Calculated properties

DFT (PBEsol) predicts that the band of the antisymmetric Si-H stretch of SiH2 bonded to Si (one mode per cell) at the reacting site after the step Si2H6(g) → Si2H5* + H* (at the two atoms of one dimer (bare Si and bare Si)) on clean Si0.75Ge0.25(001)-2×1 (cell area 2.4 nm²) (remark: the product may have lower forms) has a band position (harmonic approximation) of 2133 cm-1.

DFT (PBEsol) gives oxygen impurity at the (112̄1)[11̄00] symmetric tilt boundary in hexagonal close-packed titanium (one segregated atom for every 0.74 nm² of boundary) (remark: the same calculation in r2SCAN missed its lab check) a solute binding energy at the most stable site relative to an interstitial site in bulk Ti, negative if bound of -0.03 eV.